Simulation summary

Crystal & Space group & Case & Functional & Remark & Activation energy of diffusion at a fixed vacancy concentration [eV] \\
\hline
vanadium aluminum carbide (V$_2$AlC) & P6$_3$/mmc & Os diffusion via vacancies, substituting for Al, as a complex with a vacant Al site & PBEsol on r2SCAN geometries & the same calculation in r2SCAN missed its lab check & 1.37 \\
Ru$_2$Al$_3$ & I4/mmm & Cu diffusion via vacancies, substituting for Al, as a complex with a vacant Al site & RPBE on r2SCAN geometries & the same calculation in r2SCAN missed its lab check; an upper bound & 0.78 \\
niobium trialuminide (NbAl$_3$) & I4/mmm & Au diffusion via vacancies, substituting for Al, as a complex with a vacant Al site & PBEsol on r2SCAN geometries & the same calculation in r2SCAN missed its lab check & 1.81 \\
zirconium diboride (ZrB$_2$) & P6/mmm & Ta diffusion via vacancies, substituting for Zr, as a complex with a vacant Zr site & optB86b-vdW on r2SCAN geometries & the same calculation in r2SCAN missed its lab check; may not be converged with the cell's size & 6.50 \\
iridium oxide (IrO$_2$) & P4$_2$/mnm & Pd diffusion via vacancies, substituting for Ir, as a complex with a vacant Ir site & PBEsol on r2SCAN geometries & the same calculation in r2SCAN missed its lab check; a structure wasn't relaxed in its final electronic state & 4.37 \\
CoSi2 & Fm-3m & Sc migration by the vacancy mechanism, starting from Sc on Co's site and a vacancy of Co, whose lowest pair has Sc moved to Si's site & PBEsol on r2SCAN geometries & the same calculation in r2SCAN missed its lab check & 0.81 \\
ScAl & Pm-3m & Nb diffusion via vacancies, substituting for Al, as a complex with a vacant Al site & r²SCAN & this method missed its lab check; the whole cell distorts, so it may depend on the cell's size; an upper bound & 3.08 \\
pentatitanium trisilicide (Ti$_5$Si$_3$) & P6$_3$/mcm & Mg diffusion via vacancies, substituting for Ti, as a complex with a vacant Ti site & r²SCAN & this method missed its lab check; a structure wasn't relaxed in its final electronic state & 2.73 \\
ruthenium aluminide (RuAl) & Pm-3m & Os diffusion via vacancies, substituting for Al, as a complex with a vacant Al site & r²SCAN & this method missed its lab check; an upper bound; a lower path may be missing; the vacancy wasn't relaxed in its final electronic state & 3.74 \\
nickel disilicide (NiSi$_2$) & Fm-3m & Cd diffusion via vacancies, substituting for Si, as a complex with a vacant Si site & RPBE on r2SCAN geometries & the same calculation in r2SCAN missed its lab check; an upper bound & 1.23 \\
niobium monocarbide (NbC) & Fm-3m & Be diffusion via vacancies, substituting for Nb, as a complex with a vacant Nb site & optB86b-vdW on r2SCAN geometries & the same calculation in r2SCAN missed its lab check & 3.31 \\
zirconium carbide (ZrC) & Fm-3m & Cr diffusion via vacancies, substituting for Zr, as a complex with a vacant Zr site & RPBE on r2SCAN geometries & the same calculation in r2SCAN missed its lab check; a lower path may be missing & 3.37 \\
NbN & P-6m2 & Pd migration by the vacancy mechanism, on N's site, paired with a vacancy of N & PBEsol on r2SCAN geometries & the same calculation in r2SCAN missed its lab check; an upper bound & 2.26 \\
dimolybdenum carbide (Mo$_2$C) & Pbcn & Re diffusion via vacancies, Mo-site substitution plus Mo vacancy, a < c < b cell convention & optB86b-vdW on r2SCAN geometries & the same calculation in r2SCAN missed its lab check & 2.55 \\
molybdenum monocarbide (MoC) & P-6m2 & Au diffusion via vacancies, substituting for C, as a complex with a vacant C site & RPBE on r2SCAN geometries & the same calculation in r2SCAN missed its lab check; an upper bound & 2.05 \\
hafnium carbide (HfC) & Fm-3m & Ti diffusion via vacancies, substituting for Hf, as a complex with a vacant Hf site & r²SCAN & this method missed its lab check; a lower path may be missing & 5.08 \\
IrAl & Pm-3m & K diffusion via vacancies, substituting for Al, as a complex with a vacant Al site & r²SCAN & this method missed its lab check; the ideal crystal is unstable in this method; may not be converged with the cell's size; an upper bound & 2.56 \\
hafnium nitride (HfN) & Fm-3m & Y diffusion via vacancies, substituting for Hf, as a complex with a vacant Hf site & r²SCAN & this method missed its lab check & 4.64 \\
titanium monosilicide (TiSi) & Pnma & Co diffusion via vacancies, substituting for Ti, with an Ti vacancy partner, cell setting b < c < a & RPBE on r2SCAN geometries & the same calculation in r2SCAN missed its lab check & 2.63 \\
platinum dialuminide (PtAl$_2$) & Fm-3m & Si diffusion via vacancies, substituting for Al, as a complex with a vacant Al site & RPBE on r2SCAN geometries & the same calculation in r2SCAN missed its lab check & 1.22 \\
OsAl & Pm-3m & Be migration by the vacancy mechanism, on Al's site, paired with a vacancy of Al & RPBE on r2SCAN geometries & the same calculation in r2SCAN missed its lab check; an upper bound & 3.32 \\
molybdenum phosphide (MoP) & P-6m2 & Ge diffusion via vacancies, substituting for P, as a complex with a vacant P site & RPBE on r2SCAN geometries & the same calculation in r2SCAN missed its lab check & 1.79 \\
VN & P-6m2 & Be migration by the vacancy mechanism, on N's site, paired with a vacancy of N & r²SCAN & this method missed its lab check; a structure wasn't relaxed in its final electronic state & 2.01 \\
rhodium silicide (RhSi) & Pnma & Pd diffusion via vacancies, replacing silicon, paired with a silicon vacancy, b the shortest and c the longest axis & r²SCAN & this method missed its lab check & 0.20 \\
titanium trialuminide (TiAl$_3$) & I4/mmm & Be diffusion via vacancies, substituting for Al, as a complex with a vacant Al site & optB86b-vdW on r2SCAN geometries & the same calculation in r2SCAN missed its lab check & 0.97 \\
niobium diboride (NbB$_2$) & P6/mmm & Sc diffusion via vacancies, substituting for Nb, as a complex with a vacant Nb site & r²SCAN & this method missed its lab check; the ideal crystal is unstable in this method & 6.13 \\
Mo3Al & Pm-3n & Sb migration by the vacancy mechanism, starting from Sb on Mo's site and a vacancy of Mo, whose lowest pair has Sb moved to Al's site & r²SCAN & this method missed its lab check; an upper bound & 1.99 \\
tantalum hemicarbide (Ta$_2$C) & P-3m1 & Pd diffusion via vacancies, substituting for Ta, as a complex with a vacant Ta site & optB86b-vdW on r2SCAN geometries & the same calculation in r2SCAN missed its lab check & 2.22 \\